{"formula": "diamond cubic Si", "sg": "Fd-3m", "case": "interstitial C, charge -1, spin 1/2, about Cs symmetry, nucleus: Si with 4 Si at 2.37 to 2.44 Å, 3.36 Å from the atom with the most spin", "xc": "DD-PBE0 on HSE06 geometries", "remark": "the isotropic part lacks core polarization", "Fermi-contact hyperfine coupling a for silicon-29 [MHz]": -57.5, "silicon-29 dipolar hyperfine coupling constant (A∥ − A_iso)/2 [MHz]": 1.92}
{"formula": "hydrogenated amorphous silicon carbide (a-SiC:H, 42 at.% H, Si40C44H60 cell)", "case": "one Ne atom, energetically preferred site in one glass model, centered 2.41 Å from the nearest atom of the unperturbed network, closest approach Ne–H at 2.45 Å", "xc": "r²SCAN+rVV10", "remark": "not checked against measurements; the glass is a bond-switching model", "insertion energy (from the gas phase, negative when bound) [eV]": -0.13, "ΔZPE of dissolution [eV]": 0.01}
{"formula": "AlN(10-10) with all Al on-top sites singly occupied by NH2 and all N on-top sites by H", "case": "band of the scissor of NH2 bonded to Al and Hf (one mode per cell) at the reacting site after the step N-H* + Hf(NEtMe)4 → N-Hf(NEtMe)3* + HNEtMe, cell covering 0.9 square nanometres", "xc": "r²SCAN+rVV10", "remark": "noisy force constants; the product may have lower forms", "harmonic normal-mode frequency [cm⁻¹]": 1579, "harmonic wavenumber after deuteration (H → D) [cm⁻¹]": 1156}
{"formula": "reaction NiCp(NO)* → Ni(cyclo[CCHCHCHCH])(NO)* + H* on Ni-terminated δ-Ni2Si(100) (axes b < a < c)", "xc": "rev-vdW-DF2", "C–H distance in the transition state, breaking bond [angstrom]": 1.90, "magnitude of the TS imaginary frequency with the slab atoms held fixed [cm⁻¹]": 503, "net Bader charge of the adsorbate at the transition state [e]": -0.88, "zero-point vibrational energy correction to the forward reaction barrier [eV]": -0.22}
{"formula": "Cu substituting for S in free-standing monolayer 2H-MoS2", "xc": "rev-vdW-DF2", "remark": "a lower bound, as the guest's own compounds aren't counted; not checked against measurements", "formation energy of the neutral defect under Mo-rich conditions, with μ_Cu referenced to fcc Cu [eV]": 2.22, "formation energy of the neutral defect under S-rich conditions, with μ_Cu referenced to fcc Cu [eV]": 3.56}
{"formula": "gas-phase dissociative ionization e⁻ + AlMe(NiPr2) → Al(NiPr2) + CH3⁺ + 2 e⁻", "xc": "B2GP-PLYP-D3(BJ)//ωB97X-D3(BJ)", "remark": "not checked against measurements", "thermodynamic threshold (T = 0 K) [eV]": 11.38}
{"formula": "a-HfO2 (6.7 OH/nm²)", "case": "reaction O-H* + HfCp(NMe2)3 → O-Hf(C5H5)(NMe2)2* + HNMe2 (HfCp(NMe2)3 = (cyclopentadienyl)tris(dimethylamido)hafnium) at a full inhibitor layer of benzenethiol (bound by PhSH + OH* → C6H5S* + H2O; 4.2 per nm²), less one molecule per cell,, 1.19 nm² periodic slab, gas held at 10 Pa", "xc": "transition-state theory on rev-vdW-DF2//r²SCAN+rVV10", "remark": "not checked against measurements; a surface atom is drawn up, over an unknown barrier; from a constrained structure, not a true saddle; one patch of a glass that a learned potential made; the true top may be higher; with estimated vibrations", "log10 of the net turnover frequency in s⁻¹ at 150 °C, neglecting competing reactions": -10.7, "log10 of the net turnover frequency in s⁻¹ at 250 °C, neglecting competing reactions": -10.0, "log10 of the net turnover frequency in s⁻¹ at 350 °C, neglecting competing reactions": -9.5}
{"formula": "Lu/Nb co-substituted ZrO2 (monoclinic, P21/c) with cation fractions of 12.5% and 12.5%, respectively", "case": "fully relaxed Zr24Lu4Nb4O64 supercell, one special quasi-random structure", "xc": "HSE06 on r²SCAN+rVV10 geometries", "remark": "not checked against measurements", "highest occupied state relative to that of the ferroelectric Pca2_1 phase (anion alignment) [eV]": -0.02, "anion-aligned conduction band edge, with the polar Pca21 phase's conduction band edge as zero [eV]": -0.22}
{"formula": "alpha-Al2O3", "sg": "R-3c", "case": "vacancy of Al next to interstitial H, charge -1, spin 1/2, about C1 symmetry, nucleus: Al with 6 O at 1.85 to 1.97 Å, 3.99 Å from the atom with the most spin", "xc": "r²SCAN on HSE06 geometries", "²⁷Al quadrupolar coupling constant [MHz]": 2.49, "Voronoi spin population of the atom [electrons]": 0.006}
{"formula": "gas-phase electron-impact dissociative ionization e + HfBr3 → HfBr2⁺ + Br + 2e", "xc": "CCSD(T)//ωB97X-D3(BJ)", "remark": "not checked against measurements", "thermodynamic threshold (T = 0 K) [eV]": 11.92}
{"formula": "W(110) with 3.5 Cl per nm² on its terrace", "case": "etch step *WCl + *Cl → WCl2(g) (the W is an adatom, and takes Cl from the terrace), 1.13 nm² cell", "xc": "rev-vdW-DF2//r²SCAN+rVV10", "remark": "not checked against measurements", "energy change of the surface reaction up to the adsorbed products, without desorption [eV]": -0.08}
{"formula": "carbon (C)", "sg": "No. 227", "case": "nitrogen interstitial, charge +1, C2 but nearly C2v symmetry, local vibrational mode: the highest of 3, mainly a stretch of C-N", "xc": "r2SCAN meta-GGA", "mode frequency (harmonic) [cm⁻¹]": 1883, "harmonic vibrational frequency with the defect's ¹⁴N replaced by ¹⁵N [cm⁻¹]": 1852, "harmonic wavenumber for ¹²C → ¹³C isotopic substitution at a site 1.25 Å from the N atom of the defect [cm⁻¹]": 1847}
{"formula": "rutile stannic oxide", "case": "oxygen vacancy, charge +1, spin 1/2, about C2v symmetry, nucleus: Sn with 6 O at 2.05 to 2.09 Å, 3.7 Å from the atom with the most spin, mean of 4 alike", "xc": "PBEsol on HSE06 geometries", "Voronoi spin population of the atom [electrons]": 0.006}
{"formula": "Al3Os2", "sg": "No. 139", "xc": "RPBE", "remark": "not checked against measurements; uses lower magnetic states in which it wasn't relaxed", "Schottky disorder energy per formula unit, well-separated vacancies [eV]": 9.85, "formation energy of a well-separated antisite pair [eV]": 2.57, "E_FP(Os) for a non-interacting vacancy and interstitial [eV]": 8.06, "E_FP(Al) for a non-interacting vacancy and interstitial [eV]": 6.98}
{"formula": "initially bare Ru(0001), after adsorbing 11.9 S per nm²", "case": "reaction H2S(g) → S(surface) + H2(g), 0.76 nm² cell", "xc": "rev-vdW-DF2//r²SCAN+rVV10", "remark": "r2SCAN+rVV10 missed its lab check; a rebuilt layer, which a real surface needn't reach", "avg. reaction energy, zero to current coverage [eV]": -1.55}
{"formula": "missing oxygen atom in amorphous In-Ga-Zn oxide with In, Ga and Zn in the atomic ratio 3:2:1", "case": "5 sites averaged, 1 In and 2 Ga around the O site, E_F at the conduction band minimum, chemical potential referenced to ½O2", "xc": "HSE06 hybrid DFT", "remark": "a learned potential made the glass; not checked against measurements", "energy of formation for charge state +2 [eV]": 2.92}